DFT results

We ran BEEF-vdW on the (100) face of potassium manganese trichloride (space group #127) (6.9 Å film) (remark: not the ground state) and found that its computed electronic band gap is 1.66 eV.
When Cl substituting for S (next to 1 Sn and 2 Ti) in a sheet of Hf2Ti2SnS10 (1 in 30) is calculated with WC (remark: doubtful: it includes the strain energy of another functional's geometry), the substitution energy E_sub is -1.11 eV.
We ran PBEsol on Zr replacing Ta (Zr_Ta) in TaCo2Ga (space group #225) (1 in 8) and found that its DOS within ~0.4 eV of EF is 0.536 states/eV per atom and its spin polarization near EF is 4.99 %.
We ran MS-B86bl on the (11-20) face of CdGaAsS (space group #160) (8.1 Å film) (remark: doubtful: it includes the strain energy of another functional's geometry) and found that its E_surf is 0.37 J m⁻².
When the neutral O self-interstitial (O_i) in VGa2O4 (space group #74) (28-atom cell) is calculated with AM05, the DOS within ~0.4 eV of EF is 0.262 states/eV per atom, the total spin magnetic moment of the cell is 0.001 Bohr magnetons and the largest local spin magnetic moment μ_spin is 2.211 Bohr magnetons.
When Sc2Co3Au4 (space group #69) is calculated with r2SCAN, the computed electronic band gap is 0.00 eV.
We ran HSE06+D3(BJ) on Y replacing La (Y_La) in La2PbI2 (space group #164) (1 in 14) and found that its computed largest gap near EF is 0.325 eV and its computed energy separation between the highest filled and lowest empty states is 0.325 eV.
We ran r2SCAN on the (11-20) face of Sc2Pd3Sn2 (space group #160) (6.8 Å film) and found that its work function φ is 4.03 eV.
We ran HSE06 on a neutral C vacancy (Vac_C) (site 3 of 4) in Ta7VC8 (space group #2) (32-atom cell) and found that its DOS within ~0.4 eV of EF is 0.292 states/eV per atom.
We ran r2SCAN on a slab cut parallel to the (100) plane of V4Rh5 (about 8 Å thick ({110} on the underlying cubic axes), with Ir for the outermost Rh) and found that its DOS within ~0.2 eV of EF is 1.022 states/eV per atom.
We ran MS2 on a neutral Te vacancy (V_Te) (site 2 of 2) in Ge6SSe3Te2 (space group #156) (36-atom cell, from the pure elements) and found that its ΔEf is 2.27 eV.
We ran r2SCAN on NaLiZnTe2 (space group #156) and found that its mean atomic volume is 26.2 Å³/atom.
When a neutral Cl vacancy (V_Cl) (6-fold site) in Cs3CdCl5 (space group #140) (36-atom cell) is calculated with r²SCAN+D4, the total spin magnetic moment of the cell is 1 Bohr magnetons and the largest local spin magnetic moment μ_spin is 0.233 Bohr magnetons.
When Zr5NbB4C (space group #12) is calculated with r2SCAN, the mean atomic volume is 15.0 Å³/atom.
We ran PBEsol on Ti5Ru4Al (space group #123) and found that its lowest q = 0 optical phonon frequency ν_opt (minus sign if imaginary) is 73.28 cm⁻¹.
We ran PBEsol on the (11-20) face of MgYPt4Al2 (space group #166) (10.7 Å film) and found that its E_surf is 1.53 J m⁻².
When the (11-20) face of RbScS2 (space group #166) (7.6 Å film) is calculated with r²SCAN+D3(BJ)-ATM, the computed electronic band gap is 2.50 eV.
We ran PET-OMat-S (machine-learned potential) on Sc4NiCu2Ga (space group #166) (remark: without LO-TO splitting) and found that its highest phonon wavenumber at q = 0 (without LO–TO splitting) is 240 cm⁻¹.
When the (100) face of Hf2Ta3VC6 (space group #12) (14.1 Å film) is calculated with LDA, the work function φ is 3.49 eV.
When Ba substituting for La in Na2LaO6I (space group R-3) (1 in 7) is calculated with PBEsol, the average of the 6 shortest interatomic distances from the doping site is 2.663 Å and the ΔV_atom/V_atom is -2.561 %.
When a neutral Sr interstitial in SrCoSeO6 (space group P312) (27-atom cell) is calculated with PBEsol, the DOS within ~0.4 eV of EF is 0.406 states/eV per atom, the spin polarization near EF is -28.93 %, the total spin magnetic moment of the cell is 0.991 Bohr magnetons and the largest local spin magnetic moment μ_spin is 0.519 Bohr magnetons.
We ran r2SCAN on a neutral N vacancy (V_N) (site 2 of 4) in Ga2AlN2As (space group #6) (24-atom cell) and found that its DOS within ~0.4 eV of EF is 0.107 states/eV per atom.
We ran r2SCAN on the (100) face of LaNiSiN (space group #129) (7.6 Å film) and found that its work function φ is 2.85 eV.
When MgHgO2 (space group C2/c) is calculated with PBEsol, the electron effective mass is 0.48 m0.